DFT results

Crystal & Space group & Case & Functional & Remark & Result \\
\hline
cubic indium(III) arsenide & F$\bar{4}$3m, cubic & neutral point defect $\mathrm{In_{As}}$, 32-atom simulation cell, As-rich chemical potentials & PBEsol & doubtful & formation energy 2.26 eV \\
ZnBaCl$_{4}$(001) slab & Pbcn, orthorhombic & slab thickness = 3.4 Å & vdW-DF2 & doubtful: it includes the strain energy of another functional's geometry & surface energy 0.29 J/m² \\
GaNaK$_{2}$I$_{4}$ & P2/m, monoclinic & neutral point defect $\mathrm{Na_{K}}$ (site 1 of 2), 32-atom cell, μ$_{i}$ = μ$_{i}$(pure element) & LDA & doubtful: it includes the strain energy of another functional's geometry & formation energy 0.75 eV \\
TaLaBa$_{2}$O$_{6}$ & R$\bar{3}$, rhombohedral & point defect $\mathrm{Au_{Ta}}$, 1-in-4 replacement & HSE06 & - & calculated widest gap near the Fermi level 3.479 eV; calculated gap between filled and empty levels 3.479 eV \\
AlPt$_{2}$CaSi & P4/nmm, tetragonal & neutral point defect $\mathrm{V_{Pt}}$ (4-fold site), 30-atom cell, μ$_{i}$ = μ$_{i}$(pure element) & PET-OMat-S (machine-learned potential) & - & formation energy 1.97 eV \\
Ag$_{4}$Sr$_{2}$SbAs$_{3}$ & P$\bar{4}$m2, tetragonal & neutral point defect $\mathrm{V_{As}}$ (8-fold site), 30-atom host supercell & HSE06 & - & density of states within about 0.4 eV of the Fermi level 0.197 states/eV per atom \\
CuPt$_{3}$Mn(001) slab & Cmcm, orthorhombic & slab thickness = 3.9 Å & HSE12s & not the ground state & work function 4.95 eV \\
SnGeSi$_{4}$N$_{8}$ & Pm, monoclinic & - & MACE-MPA-0 (machine-learned potential) & - & formation energy -0.69 eV per atom \\